Task: estimate the DFT (r2SCAN) result for Ag₄Si₂SeSTe₄ (Cm).
Answer: energy of formation -0.17 eV/atom

Task: estimate the vdW-DF2 result for GaIn₃Se₃S (Pmc2₁) (remark: doubtful: it includes the strain energy of another functional's geometry).
Answer: energy of formation -0.49 eV/atom